First-principles data

formula & symmetry & method & Drude plasma frequency [eV] & RMS Fermi velocity [×10⁵ m/s] & product of resistivity and mean free path [×10⁻¹⁶ Ω m²] & smallest intraband plasma frequency [eV] & maximum plasma frequency [eV] & product of resistivity and electron mean free path along the most favourable axis [×10⁻¹⁶ Ω m²] \\
\hline
rhombohedral YRh₃ & R3̄m & DFT (r2SCAN) & 3.91 & 3.32 & 11.6 & 3.33 & 4.16 & 10.8 \\